First-principles data

ordered Mg0.5Zn0.5Se (11-20) [R3m] was studied in r²SCAN, where its specific surface energy equals 0.46 J m-2.
The (321) surface of A15 Nb3Ge [Pm-3n] was studied in r²SCAN, where its specific surface energy equals 2.09 J m-2.
Gd4Si3S12 (001) [P21/c] was studied in r²SCAN, where its specific surface energy equals 0.53 J m-2.
Within r²SCAN+rVV10, the (112) surface of Cu2ZnSiTe2Se2 [Fmm2] is found to have a specific surface energy of 0.53 J m-2.
Within r²SCAN, Ta4VSi3 (001) [I4/mcm] is found to have a specific surface energy of 2.50 J m-2.
AlGe (11-1) [P-1] was studied in r²SCAN (remark: perhaps lowered by a distortion), where its specific surface energy equals 0.64 J m-2.
Ag2HgGeS4 (011) [Pc] was studied in r²SCAN, where its specific surface energy equals 0.23 J m-2.
Within r²SCAN, SrCa3Pt (102) [Pbcm] is found to have a specific surface energy of 0.57 J m-2.
SrAgSb (10-11) [P63/mmc] was studied in r²SCAN, where its specific surface energy equals 0.66 J m-2.
Within r²SCAN, La27Pt17Sn (11-1) [P1] is found to have a specific surface energy of 0.80 J m-2.
Within r²SCAN, the (0001) surface plane of BaCu2SnS4 (copper barium tin sulfide) [P3121] is found to have a specific surface energy of 0.53 J m-2.
Within r²SCAN, Sr4Ca11MgO16 (103) [I4/mmm] is found to have a specific surface energy of 0.92 J m-2.
The (201) surface of La2Cu2Ag [P4/mbm] was studied in r²SCAN, where its specific surface energy equals 0.87 J m-2.
Within r²SCAN, BaPd4B (001) [Pnma] is found to have a specific surface energy of 0.94 J m-2.
Within r²SCAN, Ce3Bi2S (10-12) [P-3m1] is found to have a specific surface energy of 0.54 J m-2.
Within r²SCAN, TaNb4C4 (151) [Cm] is found to have a specific surface energy of 1.98 J m-2.
Within r²SCAN, the (010) surface plane of iridarsenite (iridium diarsenide) is found to have a specific surface energy of 1.50 J m-2.
La3Ni4P4 (015) [Immm] (spin-unpolarized) was studied in r²SCAN, where its specific surface energy equals 1.08 J m-2.
Within r²SCAN, Ca6Sn2NF (221) [Fm-3m] (remark: may be polar) is found to have a specific surface energy of 0.88 J m-2.
Within r²SCAN, Li2PdO3 (10-1) [C2/m] is found to have a specific surface energy of 1.30 J m-2.
orthorhombic platinum silicide (111) was studied in r²SCAN, where its specific surface energy equals 1.36 J m-2.
Within r²SCAN+rVV10, Mg(CH5N3)6(BH4)2 (0001) [R-3] is found to have a specific surface energy of 0.23 J m-2.
V20Si4C7As (021) [Cmm2] was studied in r²SCAN, where its specific surface energy equals 2.62 J m-2.
UCoGa5 (001) [P4/mmm] was studied in r²SCAN, where its specific surface energy equals 1.41 J m-2.